First-principles data

| crystal | symmetry | theory | result | measured |
|---|---|---|---|---|
| PtSc2S4 | P-1, #2 | r²SCAN+rVV10 | cell volume per atom 20.3 Å³/atom | - |
| Fe3GaVO8 | Cm, #8 | r²SCAN+U | shear modulus 70 GPa; Young's modulus of elasticity 184 GPa | - |
| Na3Li2Fe3Zr4O15 | P-62m | HSE06 | theoretical minimum direct energy gap 3.32 eV | - |
| LiMnAs | P4/nmm, #129 | r²SCAN+rVV10 | density 4.81 g cm⁻³; energy above the convex hull of competing phases 114 meV/atom; atomisation energy per atom 3.30 eV per atom; density of states at the Fermi level 0.14 per eV per atom | LiMnAs (LiMnP type, P4/nmm): density 4.02 g/cm³ (measured density) |